FeCo6Pd intermetallic [P3m1, no. 156], (11-20)-oriented surface, 3.8 Å film by HSE12 (remark: doubtful: the run may have ended in a false, metastable or unconverged electronic or spin state) => total magnetic moment per atom 1.94 μ_B/atom
Zr2Co3Si4 (zirconium cobalt silicide) [Cmce, no. 64], (110)-oriented surface, 7.2 Å film by r²SCAN => average nearest-neighbor distance 2.355 Å, separation of the film's two opposite outermost atomic planes 6.419 Å, shortest interatomic contact 2.235 Å
Ni2CuSn4 intermetallic [R-3m, no. 166], (10-11)-oriented surface, 3.6 Å film by HSE06 => average DOS within approximately ±0.2 eV of the Fermi level 0.461 states/eV per atom
CuV2F12 (copper vanadium fluoride) [P-1, no. 2], two-dimensional (2D) nanosheet, 1 layer by r2SCAN+D3(BJ) => ionisation energy 8.24 eV
CaAgCu4 intermetallic [F-43m, no. 216], neutral missing Cu atom (VCu), 24-atom cell, from the pure elements by PET-OMat-S (machine-learned potential) => E_form 0.79 eV
silver arsenate [P-43n, no. 218] by r2SCAN+rVV10 => average DOS within approximately ±0.4 eV of the Fermi level 0.245 states/eV per atom
AuC2SiTa4 [P-6m2, no. 187] by MACE-MPA-0 (machine-learned potential) => lowest q = 0 optical phonon frequency ν_opt (minus sign if imaginary) 52.42 1/cm
La2PtSe (lanthanum platinum selenide) [P6_3/mmc, no. 194], (11-20)-oriented surface, 10.3 Å film by PBEsol => WF 2.85 eV
KAuCl2 [C2/m] by GAM (remark: doubtful) => orientationally averaged effective hole mass (harmonic average) 2.445 mₑ
BeHfSi (beryllium hafnium silicide) [P6_3/mmc, no. 194] by GAM => calculated bandgap energy 0.00 eV
Y2ScGe2 (yttrium scandium germanide) [P4/mbm, no. 127], (100)-oriented surface, 7.3 Å film by HSE06 => WF 3.06 eV
SrZn2InGa intermetallic [Imm2, no. 44] by MACE-MPA-0 (machine-learned potential) (remark: without LO-TO splitting) => maximum zone-center phonon frequency (no LO-TO splitting) 182 1/cm